Computed values

HSE run on monoclinic Pb₆Se₅ (No. 12) finished: density of states within about 0.4 eV of the Fermi energy = 0.137 states/eV per atom
r²SCAN run on SnSi2C (R3m) finished: a = 3.697 Å, c-axis length = 18.28 Å, ρ = 4.302 g cm⁻³, mean nearest-neighbour (NN) spacing = 2.087 Å, nearest-neighbor distance averaged over Si atoms = 2.100 Å
r²SCAN run on orthorhombic CuSn₄ (No. 68), -1% [010] uniaxial strain finished: volume per atom = 23.8 Å3/atom
RS-DDH run on monoclinic CaGeBr₄ (No. 12) finished: calculated E_gap = 4.07 eV
M06-SX run on orthorhombic Ga₃Al₂As₄Sb (No. 44) finished: calculated Eg (direct) = 1.412 eV
DFT-LDA run on Sb4Se4TeS (P2/m), -1% biaxial strain in the (001) plane finished: volume per atom = 25.7 Å3/atom
r2SCAN+D3(BJ) run on Ag2Pd2Al3 (Imm2) (remark: doubtful: the cell and its end members may not have kept one structure) finished: mixing energy relative to Ag₄Al₃ and Pd₄Al₃ in the Immm structure = -29.65 meV per atom
SCAN+rVV10 run on Pb3CdS2Se2 (R3m) finished: hole effective mass (harmonic mean over directions) = 0.289 m_0
SCAN run on YCu2Al (R-3m) finished: ΔEf = -0.45 eV atom⁻¹
GGA-PBEsol run on cubic RuAuZnSn (No. 216) finished: ΔEf = 0.08 eV atom⁻¹
MACE-MPA-0 (machine-learned potential) run on trigonal RbK₃Na₂Sb₂ (No. 156) finished: Hill-averaged shear modulus GH = 8.33 GPa, isotropic Young's modulus in the Voigt–Reuss–Hill (VRH) scheme = 20.67 GPa, c11 = 30.24 GPa, c12 = 11.13 GPa, c13 = 6.21 GPa, c33 = 17.65 GPa
rev-vdW-DF2 run on trigonal Tl₂O (No. 164) (remark: without LO-TO splitting) finished: highest Γ-point phonon frequency = 297 cm^-1
LDA+SOC run on monoclinic TlHSe (No. 6) (remark: doubtful: it includes the strain energy of another functional's geometry) finished: ΔEf = -0.09 eV atom⁻¹
DFT-LDA run on rhombohedral InGa₃P₃Sb (No. 160), (0001) biaxial strain, ε = +1% finished: calculated E_gap = 0.00 eV
GGA-PBEsol run on rhombohedral Al₂O₃ (No. 148) finished: lowest optical phonon frequency at Γ (imaginary shown as negative) = 275.5 cm^-1, ε∞ (isotropic average) = 3.176, mean long-wavelength refractive index = 1.782, birefringence Δn (ne − no) = -0.042; vs lab value: Al2O3 (R-3c): electronic permittivity = 3.1 (single crystal, 300 K); Al2O3 (corundum, R-3c): size of the birefringence = 0.008 (single crystal, visible); Al2O3 (phase not stated): refractive index = 1.768 (wavelength and polarisation not clearly stated)
PET-OMat-S (machine-learned potential) run on orthorhombic TiAg (No. 51) (remark: without LO-TO splitting) finished: highest Γ-point phonon frequency = 202 cm^-1